DFT results

| Crystal | Symmetry | Theory | net magnetization [Bohr magnetons per atom] |
|---|---|---|---|
| YNiAl2 | Cmcm | DFT-r2SCAN | 0.00 |
| KAg2PO4 | I-42m, tetragonal | r2SCAN+rVV10 | 0.00 |
| MnIn2VI6 | P2_1/c, monoclinic | r2SCAN+U+rVV10 | 0.80 |
| bismuth sulfoiodide (BiSI) | I4/m, tetragonal | DFT-r2SCAN | 0.00 |